compound & symmetry & system & method & remark & result \\
\hline
trigonal Na$_{2}$SrSe$_{2}$ & P$\bar{3}$m1 & ε$_{biax}$ = +2% in the (11$\bar{2}$0) plane, all other strains zero & HSE & - & calculated band gap 3.16 eV \\
monoclinic HfMnAu$_{6}$ & C2/m & - & PET-OMat-S (machine-learned potential) & - & lowest optical phonon at the zone centre (negative if imaginary) 48.79 cm⁻¹ \\
tetragonal Mn$_{6}$ZnSnN$_{2}$ & P4/mmm & - & mTASK & - & net magnetic moment 2.44 μB per atom \\
rhombohedral As$_{2}$S$_{2}$Se & R3m & +0.5% (0001) biaxial strain & r2SCAN+D3(BJ) & doubtful & hole mass (harmonic mean over directions) 0.409 m_e \\
cubic SiC$_{2}$N$_{4}$ & Pn$\bar{3}$m & - & vdW-DF2 & - & volume 21.4 Å³ per atom \\
tetragonal Nb$_{4}$Ru$_{2}$NiAl$_{9}$ & P4mm & - & r²SCAN & - & formation energy -0.35 eV per atom \\
trigonal CrNb$_{3}$C$_{2}$N$_{2}$ & P3m1 & - & HSE & - & volume 10.2 Å³ per atom \\
rhombohedral ordered Ca$_{0.8}$Sr$_{0.2}$Te & R$\bar{3}$m & - & GGA-PBEsol & - & volume 32.2 Å³ per atom \\